Simulation summary

HSE06+D3(BJ)//r2SCAN+rVV10 predicts that a 6-atom Al cluster on α-cristobalite SiO2(101) with 4.9 F per nm² (lowest form found, unreacted with the surface) (remark: the same calculation in r2SCAN+rVV10 missed its lab check; rests on an intact structure that is metastable against reacting with the surface) has an energy released per atom when isolated adatoms aggregate into the cluster (positive if exothermic) of 1.70 eV, a per-atom atomization energy of the supported cluster, to free atoms and the bare surface of 2.06 eV and a reaction energy for dissociation into adsorbed fragments of 4 and 2 atoms of 3.67 eV. DFT (r2SCAN) predicts that an O atom (bonded to 1 In and 3 Zn; 2.67 Å from the defect) at interstitial H (charge -1; as H on metal; nearest metals Ga at 1.7 Å, In at 2.1 Å, In at 2.4 Å, Zn at 2.8 Å and In at 3.0 Å) in amorphous multicomponent oxide with In, Ga and Zn cations in a mole ratio of 1:2:1 (remark: such values missed their lab check; a learned potential made the glass; usually not the lowest form at this charge; includes a lasting rearrangement of the glass) has a ¹⁷O quadrupolar coupling constant C_Q of 1.66 MHz and an asymmetry parameter η of the electric field gradient tensor of 0.42.